DFT results

Cl at the asymmetric 31° grain boundary (-5 -3 4)/(-3 2 1) in θ-CuAl2, lowest-energy configuration from the search, coverage 3.63 nm⁻² | DFT (PBEsol) (remark: not checked against measurements; the solute changed the boundary's structure) | mean energy of segregation per solute atom from its most stable position in bulk CuAl2 (negative if exothermic): -1.72 eV